First-principles data

- BaCa3Ir2Ag2N2 (Fmmm): rev-vdW-DF2 (remark: doubtful: it includes the strain energy of another functional's geometry) E_mix (ref. Ba2IrAgN and Ca2IrAgN, both P4/mmm) 49.26 meV per atom